Simulation summary

Calculations on Mg2Rh2BeZn in P4/mmm with r2SCAN yield a net moment of 0.00 μB/atom.
Calculations on ordered In0.5Ga0.5SiTe3 in R3 with r²SCAN+rVV10 yield a net moment of 0.00 μB/atom.
Calculations on SrPtRh2O6 in Cmmm with r2SCAN yield a net moment of 0.15 μB/atom.
With PBE, we obtain for TiMoRe2 in Fm-3m a net moment of 0.00 μB/atom.
With PBEsol, we obtain for Li6Pt7Al16 in Fm-3m a net moment of 0.00 μB/atom.
Calculations on Ti2AuIn in I4/mmm with r2SCAN yield a net moment of 0.57 μB/atom.
Calculations on YScCF2 in P3m1 with r²SCAN+rVV10 yield a net moment of 0.00 μB/atom.
Calculations on CrSCl (chromium thiochloride) in Pmn2_1 with r²SCAN+rVV10 yield a net moment of 1.00 μB/atom.